- methylated a-SiO₂ (SiOCH model) with 2.8 Si-CH₃ and 1.4 OH per nm², reaction OH* + OctPO3H2 → C8H18O3P* + H2O (OctPO3H2 = octylphosphonic acid), in-plane cell area 2.90 nm²: r2SCAN+rVV10 (remark: one patch of a glass that a learned potential made; the slab may have a lower form) Bader charge of the reacting Si atom at the transition state 3.35 e, Bader charge of the reacting H atom at the transition state 0.65 e
- amorphous Si₃N₄ with surface densities of 4.3 NH₂ and 4.3 NH per nm², reaction Mo(CO)6 → MoC6O6(NH2)* (in which the surface's Si-N bond parts, with what it took from the surface in brackets) at a full inhibitor layer of benzenethiol (bound by PhSH + NH2* → C6H5S* + NH3; 3.4 per nm²), less one molecule per cell,, in-plane cell area 1.16 nm²: r2SCAN+rVV10 (remark: one patch of a glass that a learned potential made; the slab has a lower form) Bader charge of the reacting Si atom at the transition state 3.15 e, Bader charge of the reacting N atom at the transition state -1.68 e, Bader charge of the reacting C atom at the transition state 0.94 e, Bader charge of the reacting O atom at the transition state -1.29 e